Simulation summary

r²SCAN+rVV10 shifted to the HSE06 gap predicts that C15H12CrN2O2S2 (P-1) has a n(0) of 1.95, a high-frequency dielectric constant of 3.82, a refractive index n (λ = 589 nm) of 2.04, a double refraction at long wavelengths of 0.287, an optical anisotropy Δn (589 nm) of 0.337 and an Abbe's number of 14.
r²SCAN+rVV10 gives Nb3TeBr4Cl3 (P3m1) an occupation n_4p per Br atom of 5.3, a centre of gravity of the occupied Br 4p states with respect to the top of the valence band of -3.29 eV, an occupation n_3p per Cl atom of 5.2 and a centre of gravity of the occupied Cl 3p states with respect to the top of the valence band of -4.76 eV.
HSE06 predicts that SrAg2MgF6 (P21/c) has a calculated E_gap of 4.17 eV.
HSE06 predicts that C15H13FN2O (C2) has a calculated minimum direct band gap of 4.10 eV and a calculated E_g (with SOC) of 3.91 eV.